## gaseous Si(iPr)Cl2, name: dichloro(isopropyl)silicon
binary-encounter-Bethe (BEB) theory on Hartree-Fock orbitals with an ωB97M-V threshold results
remark: not checked against measurements
peak total electron-impact ionization cross section: 16.9 Å²
electron energy at the peak of the ionization cross section: 71 eV

## gaseous BiMe2(SMe)
PBE0-D3(BJ) results
dipole moment: 2.19 D
HOMO energy: -6.34 eV
computed HOMO-LUMO gap: 5.59 eV
zero-point energy: 290.1 kJ/mol
standard entropy at 298 K: 415 J/(mol K)
harmonic wavenumber of the strongest infrared band: 3061 cm-1

## unsupported (001) nanosheet comprising 3 cationic layers of m-HfO2 (P21/c), clean surface
r2SCAN+rVV10 results
remark: not checked against measurements; it may have no barrier to the lower form; only metastable; the k-mesh can miss a band edge
ionisation energy (face with the higher vacuum level): 7.39 eV
ionisation energy (face with the lower vacuum level): 7.16 eV
electron affinity (face with the higher vacuum level): 3.29 eV
electron affinity (face with the lower vacuum level): 3.06 eV
computed band gap (counting any surface states): 4.10 eV

## RuSi [Pm-3m], randomly placed Si atoms on Ru sites, 11.8 per 100 lattice sites, or 24% of the Ru sites
GGA-PBEsol results
remark: the lattice partly rebuilt itself on relaxing; a cell changed shape, which a film might not allow; not fully relaxed
density: 6.90 g/cm³
volume change from the perfect crystal with as many sites (uncertain by 0.5 points or more): 8.8 %

## Ti5Si3 [P63/mcm], Ta migration by the vacancy mechanism, on Ti's site, paired with a vacancy of Ti
optB86b-vdW on r2SCAN geometries results
remark: not checked against measurements; activation energies built on it missed their lab check
migration barrier (along [001]): 3.05 eV
upper bound on the migration barrier (in all three dimensions): 3.78 eV
top of the highest hop in which the guest moves (above the lowest guest-vacancy pair): 2.10 eV

## alpha-aluminum oxide [R-3c], V(O) defect, charge -1, spin 1/2, about C1 symmetry, nucleus: Al with 3 O at 1.92 to 2.03 Å, 2.68 Å from the atom with the most spin
PBEsol on HSE06 geometries results
remark: this charge is never the stable one
quadrupole coupling eQVzz/h of ²⁷Al: 10.9 MHz
net spin on the atom (in its Voronoi cell): 0.210 electrons

## 4H-SiC(0001), with one H on each top Si atom, after replacing 9.2 H per nm² by F, removal of one surface atom as CF4(g), lateral cell area of 0.98 nm²
HSE06//r2SCAN+rVV10 results
remark: not checked against measurements; a rebuilt layer, which a real surface needn't reach; an upper bound; on the hexagonally stacked one of this polytype's two terraces
removal energy (at the easiest site found, with any ligands taken from the surface): 14.57 eV

## gaseous AuMe(PF3), name: methyl(trifluorophosphine)gold
ωB97M-V without VV10//ωB97X-D3(BJ) results
dipole moment: 1.74 D

## hydrogen interstitial (H_i) in a-In-Ga-Zn-O with In:Ga:Zn = 2:2:1, mean over 4 sites with 1 In + 1 Ga + 1 Zn around the hydroxyl's O, Fermi level at the conduction band minimum, against ½H2
HSE results
remark: a learned potential made the glass; not checked against measurements
formation energy (charge +1): -0.66 eV

## Ni at the Σ5 symmetric tilt grain boundary on the (210) plane with [001] tilt axis in fcc Rh, solute coverage of one atom per 0.81 nm²
RPBE results
remark: the same calculation in r2SCAN missed its lab check
segregation energy from a substitutional site in bulk Rh (negative if bound) (most stable site): -0.19 eV

## otherwise clean Si(001)-2×1, band of the Ge-Cl stretch of Cl bonded to Ge (one mode per cell) at the reacting site before the step Cl* + H* → HCl(g) (at neighbouring atoms of two dimers in one row (Ge-Cl and Ge-H)), 2.4 nm² cell
GGA-PBEsol results
remark: not checked against measurements
infrared intensity (per cell, field normal to the surface): 16 km/mol

## amorphous InZnO_x (In/Zn = 1/3), O atom (bonded to 3 In and 1 Zn at 2.15 to 2.17 Å), quenched structure 4, no defects
HSE06 on r2SCAN geometries results
remark: such values missed their lab check; a learned potential made the glass
quadrupole coupling C_Q of ¹⁷O: 1.86 MHz